When the (1 1 2) surface plane of NbTmCa2O6 in Imm2 is calculated with r²SCAN (remark: perhaps lowered by a distortion), the surface energy is 1.0 J m-2.

We ran r²SCAN on the (3 1 0) surface plane of Ni3Fe7 in C2/m and found that its surface energy is 2.5 J m-2.

When PbSb2O6-type CaSb2O6 in P-31m (gap: G0W0, wavelength: 589, thickness: 500) is calculated with r2SCAN with independent particles and G0W0's gap, at long wavelengths, the long-wavelength refractive index (IPA) is 1.76 and the IPA birefringence Δn(0) in the static limit is 0.059.

We ran Boltzmann equation in r2SCAN on hexagonal La2O2S in P-3m1 (temperature: 300) and found that its lattice thermal conductivity (κxx + κyy + κzz)/3 at 300 K in r2SCAN is 10.65 W/(m K), its smallest eigenvalue of the κL tensor at 300 K (r2SCAN-BTE) is 8.61 W/(m K), its anisotropy factor κ_lat(max)/κ_lat(min) at T = 300 K from the BTE with the r2SCAN meta-GGA is 1.36, its average phonon broadening relative to mode frequency at 300 K from the BTE with the r2SCAN functional is 1.71 % and its r2SCAN BTE coherent share of κ_lat at 300 K is 1.21 %. Measurements on it find a thermal conductivity of 0.05 W/(cm K) (hexagonal, single crystal).

We ran r2SCAN+rVV10 on the (1 0 1) surface plane of CuAg2SbTe4 in I-42m and found that its surface energy is 0.3 J m-2.

When Bi2Sr5O2 in C2/m (temperature: 300) is calculated with r²SCAN, the κL,c(300 K) from DFT (r2SCAN) + phonon BTE is 1.21 W/(m K).

When V3GaC in Cmcm is calculated with r²SCAN, the ΔHf is -0.5 eV atom⁻¹.

We ran r2SCAN, harmonic on Hf3MgN4 in R-3m (element: Mg) and found that its r2SCAN rms vibrational amplitude of Mg per Cartesian direction at 298 K is 0.073 angstrom.

We ran r2SCAN+rVV10 on CaAl2P2 in P63/mmc and found that its density ρ is 2.44 g/cm3, its decomposition energy ΔEd (compound minus competing phases) is 24 meV atom⁻¹ and its E_coh per atom is 4.25 eV atom⁻¹.

When TiBi2O5 in Cmc21 is calculated with DD-RSH-CAM with spin-orbit coupling, the calculated energy band gap is 4.4 eV.

We ran HSE06 on BaMo2O12P2 in P21/c (temperature: 300) and found that its κL along c at 300 K (HSE06, phonon BTE) is 1.61 W/(m K).

When In3CdZr5 in P63/mcm is calculated with r²SCAN, the atomic volume is 22 A^3/atom.

When cubic Laves phase Rh2Sr is calculated with r²SCAN, the largest atom-resolved magnetic moment is 0.29 μ_B, the Js is 0.11 T, the absolute value of the spin polarization at EF is 34 % and the energetic preference for ferromagnetism over the lowest-lying alternative ordering is 9 meV per magnetic atom.

When Ni2Gd5Sb in I4/mcm is calculated with r2SCAN+rVV10, the atomic volume is 25 A^3/atom.

We ran GGA-PBEsol on InCo in P4/nmm and found that its ΔHf is 0.1 eV atom⁻¹.

When Ni3Rh5 in Cmmm is calculated with GGA-PBEsol, the magnetic moment is 0.4 Bohr magnetons per atom.